Si2N2O (space group Cmc21), O on N's site, net spin 0 μB at charge -1 and 1 μB at charge -2, in a metastable form at charge -1 / HISS + one-dimensional multiphonon theory with HSE06 coupling (remark: one charge is never the lowest (negative U); such values missed their lab check badly, and real capture can be far faster) / direct multiphonon capture cross-section at 300 K (electron capture at charge -1) 5.3e-22 cm²
GaN, Ga-P pair ($\mathrm{Ga_{i}}$–$\mathrm{P_{N}}$), net magnetization 0 μB (q = +3), 1 μB (q = +2), metastable geometry for q = +3 / HSE06 + one-dimensional multiphonon theory (remark: one charge is never the lowest (negative U); from an extrapolated curve; other routes probably dominate; such values missed their lab check badly, and real capture can be far faster) / direct multiphonon capture cross-section at 300 K (electron capture at charge +3) 6.8e-15 cm² / direct multiphonon capture cross-section at 150 K (electron capture at charge +3) 6.4e-15 cm² / direct multiphonon capture cross-section at 450 K (electron capture at charge +3) 9.5e-15 cm² / direct multiphonon capture coefficient at 300 K (electron capture at charge +3) 1.8e-07 cm³/s / activation energy of the capture cross-section near 300 K (electron capture at charge +3) 0.01 eV
4H-SiC (space group P63mc), vacancy of Si next to interstitial H, on the quasi-cubic site of Si, net spin 1 μB at charge -2 and 0 μB at charge -3 / HISS + one-dimensional multiphonon theory with HSE06 coupling (remark: such values missed their lab check badly, and real capture can be far faster) / direct multiphonon capture cross-section at 300 K (electron capture at charge -2) 1.3e-19 cm²
β-Ga$_{2}$O$_{3}$ (space group C2/m, No. 12), vacancy-Li pair (VO–LiGa), mean bond lengths 2.00 Å to the 6 O neighbours of the Ga site and 1.87 Å to the 3 Ga neighbours of the O site, net magnetization 1 μB at charge -1 and 0 μB at charge -2, metastable configuration of charge -1 / HSE06 + one-dimensional multiphonon theory (remark: one charge is never the lowest (negative U); the host also self-traps holes; from an extrapolated curve; other routes probably dominate; such values missed their lab check badly, and real capture can be far faster) / direct multiphonon capture cross-section at 300 K (hole capture at charge -2) 4.5e-18 cm² / direct multiphonon capture cross-section at 150 K (hole capture at charge -2) 1.8e-18 cm² / direct multiphonon capture cross-section at 450 K (hole capture at charge -2) 1.6e-17 cm² / direct multiphonon capture coefficient at 300 K (hole capture at charge -2) 2.7e-11 cm³/s / activation energy of the capture cross-section near 300 K (hole capture at charge -2) 0.07 eV
monoclinic HfO$_{2}$ (space group P2$_{1}$/c, No. 14), H-W pair ($\mathrm{H_{i}}$–$\mathrm{W_{Hf}}$), net magnetization 1 μB (q = 0), 2 μB (q = -1) / HSE06 + one-dimensional multiphonon theory (remark: other routes probably dominate; such values missed their lab check badly, and real capture can be far faster) / direct multiphonon capture cross-section at 300 K (electron capture at charge 0) 2.2e-17 cm² / direct multiphonon capture cross-section at 150 K (electron capture at charge 0) 3.4e-17 cm² / direct multiphonon capture cross-section at 450 K (electron capture at charge 0) 1.7e-17 cm² / direct multiphonon capture coefficient at 300 K (electron capture at charge 0) 2.1e-10 cm³/s / activation energy of the capture cross-section near 300 K (electron capture at charge 0) -0.02 eV
antiferrodistortive SrTiO$_{3}$, substitutional vanadium on the Ti site, net magnetization 0 μB (q = +1), 1 μB (q = 0) / HISS + one-dimensional multiphonon theory with HSE06 coupling (remark: the carrier changes its orbital on the way; depends on the cell's size; may include a distortion of the host itself; such values missed their lab check badly, and real capture can be far faster) / direct multiphonon capture cross-section at 300 K (hole capture at charge 0) 1.6e-17 cm²
alpha-Al2O3 (space group R-3c), Sc on Al's site, net spin 0 μB at charge 0 and 1 μB at charge -1 / r²SCAN + one-dimensional multiphonon theory with HSE06 coupling (remark: from an extrapolated curve; such values missed their lab check badly, and real capture can be far faster) / direct multiphonon capture cross-section at 300 K (electron capture at charge 0) 5.3e-16 cm²
cassiterite (SnO$_{2}$), substitutional Al on the Sn site (AlSn), net magnetization 1 μB (q = 0), 0 μB (q = -1) / DD-r²SCAN + one-dimensional multiphonon theory with HSE06 coupling (remark: the carrier changes its orbital on the way; from an extrapolated curve; near or past the s-wave limit, so it only shows fast capture; such values missed their lab check badly, and real capture can be far faster) / direct multiphonon capture cross-section at 300 K (hole capture at charge -1) 2.7e-12 cm²
InGaZnO4 (space group P2/m), Sn on Ga's site next to a vacancy of Ga, with its cations ordered, net spin 1 μB at charge +1 and 2 μB at charge 0, in a metastable form at charge +1 / HISS + one-dimensional multiphonon theory with HSE06 coupling (remark: may be a broken-symmetry spin state; one charge is never the lowest (negative U); the spin is unsure; the carrier's state changes on the way, so the curve is extrapolated; from an extrapolated curve; other routes probably dominate; such values missed their lab check badly, and real capture can be far faster) / direct multiphonon capture cross-section at 300 K (electron capture at charge +1) 2.4e-19 cm²
zircon (ZrSiO$_{4}$), Zr monovacancy (VZr), net magnetization 0 μB (q = 0), 1 μB (q = -1), metastable geometry for q = -1 / HSE06 + one-dimensional multiphonon theory (remark: a lower electronic state was found; one charge is never the lowest (negative U); the carrier changes its orbital on the way; from an extrapolated curve; near or past the s-wave limit, so it only shows fast capture; such values missed their lab check badly, and real capture can be far faster) / direct multiphonon capture cross-section at 300 K (electron capture at charge 0) 1.2e-14 cm² / direct multiphonon capture cross-section at 150 K (electron capture at charge 0) 1.8e-14 cm² / direct multiphonon capture cross-section at 450 K (electron capture at charge 0) 8.6e-15 cm² / direct multiphonon capture coefficient at 300 K (electron capture at charge 0) 6.6e-08 cm³/s / activation energy of the capture cross-section near 300 K (electron capture at charge 0) -0.02 eV
bixbyite In2O3 (space group Ia-3), F on O's site next to a vacancy of In, on the In site with 6 O neighbours at a mean 2.19 Å, net spin 1 μB at charge -1 and 0 μB at charge -2 / r²SCAN + one-dimensional multiphonon theory with HSE06 coupling (remark: one charge is never the lowest (negative U); other routes probably dominate; such values missed their lab check badly, and real capture can be far faster) / direct multiphonon capture cross-section at 300 K (electron capture at charge -1) 4.9e-19 cm²
AlN, substitutional Ta on the Al site (TaAl), net magnetization 1 μB (q = +1), 2 μB (q = 0) / HSE06 + one-dimensional multiphonon theory (remark: from an extrapolated curve; other routes probably dominate; depends on where the coupling is taken; such values missed their lab check badly, and real capture can be far faster) / direct multiphonon capture cross-section at 300 K (electron capture at charge +1) 6.6e-18 cm² / direct multiphonon capture cross-section at 150 K (electron capture at charge +1) 6.7e-18 cm² / direct multiphonon capture cross-section at 450 K (electron capture at charge +1) 8.8e-18 cm² / direct multiphonon capture coefficient at 300 K (electron capture at charge +1) 1.4e-10 cm³/s / activation energy of the capture cross-section near 300 K (electron capture at charge +1) 0.01 eV
ordered Hf$_{0.5}$Zr$_{0.5}$O$_{2}$ (space group Pc, No. 7), N interstitial ($\mathrm{N_{i}}$), net magnetization 1 μB (q = +4), 0 μB (q = +3), metastable geometry for q = +4 / HISS + one-dimensional multiphonon theory with HSE06 coupling (remark: one charge is never the lowest (negative U); the host also self-traps holes; the repulsion is overstated; such values missed their lab check badly, and real capture can be far faster) / direct multiphonon capture cross-section at 300 K (hole capture at charge +3) 3.2e-20 cm²
diamond cubic Si (space group Fd-3m), Zn on Si's site next to interstitial Si, net spin 0 μB at charge +2 and 1 μB at charge +1 / r²SCAN + one-dimensional multiphonon theory with HSE06 coupling (remark: it has rearranged away from the named sites; other routes probably dominate; such values missed their lab check badly, and real capture can be far faster) / direct multiphonon capture cross-section at 300 K (hole capture at charge +1) 1e-19 cm²
Ge, N-Al pair (NGe–AlGe), net magnetization 1 μB (q = -1), 0 μB (q = -2) / DD-r²SCAN + one-dimensional multiphonon theory with HSE06 coupling (remark: one charge is never the lowest (negative U); the carrier changes its orbital on the way; such values missed their lab check badly, and real capture can be far faster) / direct multiphonon capture cross-section at 300 K (electron capture at charge -1) 5.2e-15 cm²
beta-Si$_{3}$N$_{4}$ (space group P6$_{3}$/m, No. 176), vacancy-P pair (VN–PSi), on N bonded to 3 Si at 1.74 Å on average, magnetization 0 μB per cell at charge 0 and 1 μB per cell at charge -1 / DD-r²SCAN + one-dimensional multiphonon theory with HSE06 coupling (remark: one charge is never the lowest (negative U); from an extrapolated curve; depends on where the coupling is taken; such values missed their lab check badly, and real capture can be far faster) / direct multiphonon capture cross-section at 300 K (electron capture at charge 0) 2.6e-18 cm²